Computed values

## Ba2O(100) [P4/nmm], 5.1 Å film
GGA-PBEsol results
vacuum work function: 2.14 eV

## WMo2ReS8 [Cm], 2D slab, 2 layers
r2SCAN+D3(BJ) results
vacuum work function: 4.20 eV

## Hf2Zr3Se4Te6 [Cm], 2D slab, 1 layer
rev-vdW-DF2 results
vacuum work function: 5.00 eV

## Ni2Si(111) [Fm-3m], 15.2 Å film
r2SCAN+rVV10 results
vacuum work function: 4.57 eV
observed: Ni2Si (Pnma): work function 4.79 eV (polycrystal)

## NiCu2Zn3(110) [P4/mmm], 5.6 Å film
MS1 results
vacuum work function: 4.39 eV

## CaScNi2Al4(010) [Amm2], 6.0 Å film
HISS results
vacuum work function: 3.80 eV

## BaMgAg, thin (001)-oriented layer, about 9 Å thick (on the ordered crystal's own axes), with Ca for the outermost Ba
GGA-PBEsol results
vacuum work function: 2.87 eV

## Ba3Zn4Ge2(110) [C2/m], 8.2 Å film
HSE results
vacuum work function: 3.04 eV

## 1T-NbTe2 [P-3m1], sheet, 4 layers
HSE06+D3(BJ) results
vacuum work function: 4.75 eV

## Y3Te2Se [I4/mmm], (110) surface, 8.9 Å film
HSE results
vacuum work function: 2.55 eV

## NiTa2Se6, Bi substituting for Se (site 2 of 3) in a sheet, 1 in 18
HISS results
remark: doubtful
vacuum work function: 5.28 eV

## MgPtPdAl(110) [F-43m], 8.7 Å film
mBEEF results
vacuum work function: 4.61 eV

## ZrCoCu2(100) [I4/mmm], 5.4 Å film
HSE results
remark: doubtful
vacuum work function: 4.05 eV

## La5Ir2Zn5(100) [C2/m], 11.5 Å film
HSE results
vacuum work function: 2.59 eV

## La2PdAl6 [P-3m1], (10-10) surface, 10.5 Å film
TASK results
vacuum work function: 2.61 eV

## Mn2Fe5 [P-1], (100) surface, 8.7 Å film
GAM results
vacuum work function: 3.86 eV

## Fe3Co5(11-20) [P3m1], 3.7 Å film
GGA-PBEsol results
vacuum work function: 4.29 eV

## TaAu5(100) [C2/m], 17.9 Å film
r²SCAN results
vacuum work function: 4.47 eV

## MgCu4P2, thin (001)-oriented layer, about 9 Å thick (on the ordered crystal's own axes)
HISS results
remark: doubtful: this k-mesh is coarse for a metal
vacuum work function: 5.23 eV

## MoIr2Co(100) [I4/mmm], 3.8 Å film
r²SCAN results
vacuum work function: 5.10 eV

## Y3PTe2 [P-3m1], (10-10) surface, 7.1 Å film
SCAN+rVV10 results
vacuum work function: 3.62 eV

## WC-type RuB(11-20), 7.1 Å film
GGA-PBEsol results
vacuum work function: 4.43 eV

## Mn2SSe2 [R-3m], 2D slab, 2 layers
rVV10 results
vacuum work function: 5.40 eV

## PdCd, thin (110)-oriented layer, about 11 Å thick, with Zn for the outermost Cd
r²SCAN results
vacuum work function: 4.21 eV